## Bi2SSeTe (space group R3m)
SevenNet-l3i5+D3(BJ) (machine-learned potential) results
E$_{form}$: -0.4 eV/atom

## Sn$_{2}$GeSi$_{5}$ (space group R3m, #160)
DFT (PBEsol) results
E$_{form}$: 0.1 eV/atom

## Al$_{3}$Ga$_{2}$As$_{5}$ (space group R3m, #160)
DFT (PBEsol) results
remark: doubtful: it includes the strain energy of another functional's geometry
E$_{form}$: -0.4 eV/atom

## InLiO (space group P4/mmm)
DFT-LDA results
E$_{form}$: -1.4 eV/atom